DFT results

α-cristobalite SiO2(101) with 4.9 single silanols per nm², etch step (*CH2)(*O)2SiF + CH3F(g) → (*O)2SiF2 + *CH2(CH3) (CH3F breaking the Si-C back bond; CH2 in place of one of the site's O neighbours), 1.63 nm² cell by HSE06-D3(BJ)//r2SCAN+rVV10 (remark: not checked against measurements) → adsorption energy before reaction (negative if bound) -0.33 eV
otherwise H-covered Si(110), reaction Ga(CH3)3(g) → Ga(CH3)2* + CH3* (dissociative adsorption) at two top atoms that surface each other across a trough (bare Si and bare Si), 1.25 nm² cell by r2SCAN+rVV10 (remark: not checked against measurements) → adsorption energy before reaction (negative if bound) -0.44 eV, reaction energy from separated reactants to product -2.86 eV